According to an optimally tuned hybrid (PBE-based), NaPbF3 [Cmcm] has a tuned fraction of short-range exact exchange of 37.6 % and a mean-square spread of the Wannier orbital chosen for optimal tuning of 1.36 Å².

At the an optimally tuned hybrid (PBE-based) level, TlPbI3 [Cmcm] shows a tuned fraction of short-range exact exchange of 39.0 % and a mean-square spread of the Wannier orbital chosen for optimal tuning of 3.11 Å².